Simulation summary

Within SG4, ordered Sn0.5Ge0.4Si0.1 (No. 44) is found to have a density of states within about 0.2 eV of the Fermi level of 0.097 states/eV per atom.
Within HSE06+D3(BJ), PdPbS4 (C2/m) (on the lattice of PdSnS4) is found to have a calculated band gap of 0.68 eV.
SrPbHf2S4O2 (No. 44) was studied in HSE06 (remark: doubtful: it includes the strain energy of another functional's geometry), where its energy of mixing from SrPbHf2O6 and SrPbHf2S6 in the Imm2 structure equals 0.765 meV/atom.
Th2P2Se (P-3m1) was studied in LDA+SOC, where its volume equals 24.5 Å³/atom.